Calculated properties

formula; method; result
hexagonal NbN(10-10) on a hexagonal AlTi4N3(0001) substrate, lattice match 2; r²SCAN+rVV10; "ideal work of separation (W_sep) 4.96 J/m2; closest atomic contact across the interface 1.93 Å; Φ(NbN) − Φ(AlTi4N3) 0.574 eV"
cubic Ca2Ta2O7(100)/tetragonal ZrO2(001); r²SCAN+rVV10 with HSE06 band edges; "band offset VBM(Ca2Ta2O7) − VBM(ZrO2) 3.01 eV; band offset CBM(Ca2Ta2O7) − CBM(ZrO2) 1.03 eV"